Simulation summary

r2SCAN+rVV10 gives AgTl2Br2Cl2 in No. 25 a me* of 2.90 mₑ.
DFT-r2SCAN predicts that Zn11RuLa in No. 12 has an imaginary part of the interband dielectric function at 0.5 eV of 93, an imaginary part of the interband dielectric function at 0.75 eV of 64, an imaginary part of the interband dielectric function at 1 eV of 51, an imaginary part of the interband dielectric function at 1.25 eV of 37, an imaginary part of the interband dielectric function at 1.5 eV of 28 and an imaginary part of the interband dielectric function at 2 eV of 23.
r2SCAN+rVV10 gives MgK2Cl4 in No. 139 a me* of 0.43 mₑ.
DFT-r2SCAN predicts that CoTh2B10 in No. 55 has a minimum B–B interatomic distance of 1.67 angstrom, a shortest Co–B distance of 2.10 angstrom and a shortest Th–B distance of 2.87 angstrom.
DFT-r2SCAN predicts that Sn3NiCa2 in No. 69 has a Ni 3d orbital occupancy per atom of 9.0, a DOS-weighted average of E − EF over occupied Ni 3d states of -1.42 eV, a Sn 5s orbital occupancy per atom of 1.5, a DOS-weighted average of E − EF over occupied Sn 5s states of -7.62 eV, a Sn 5p orbital occupancy per atom of 3.3 and a DOS-weighted average of E − EF over occupied Sn 5p states of -2.50 eV.
r2SCAN+rVV10 gives Ba3As2P in No. 189 a minimum P–P interatomic distance of 2.25 angstrom, a minimum As–As interatomic distance of 2.53 angstrom, a shortest Ba–P distance of 3.25 angstrom and a shortest Ba–As distance of 3.29 angstrom.
r2SCAN+rVV10 predicts that SnAg2YCl8 in No. 10 has a Cl 3p orbital occupancy per atom of 5.5 and a DOS-weighted average of E − EF over occupied Cl 3p states of -3.61 eV.
DFT-r2SCAN gives Ba3GeO5 in R3m an O 2p orbital occupancy per atom of 5.3 and an oxygen 2p band centre (filled states only, valence band top at zero) of -1.96 eV.